Computed values

compound & case & method & remark & lower limit of log10 of the uptake rate on Mo(110) over that on hydroxylated cristobalite (250 °C) & lower limit of log10 of the uptake rate on Mo(110) over that on hydroxylated cristobalite (400 °C) & upper limit of log10 of the uptake rate on Mo(110) over that on hydroxylated cristobalite (250 °C) & upper limit of log10 of the uptake rate on Mo(110) over that on hydroxylated cristobalite (400 °C) \\
\hline
bare Mo(110) versus α-cristobalite SiO2(101) with 4.9 single silanols per nm² & initial uptake of MoOCl4 with no inhibitor, precursor at 10 Pa & transition-state theory on rev-vdW-DF2//r2SCAN+rVV10 (no better than guessing on published processes) & this method missed its lab check on sticking probabilities; first steps on ideal surfaces, not a film's selectivity; the limits are for a further step that takes 1 s or no time; this approach missed its lab check on selectivity; uptake on Mo(110) may be too high; uptake on hydroxylated cristobalite may be too low & 2.6 & 2.9 & 4.0 & 4.1 \\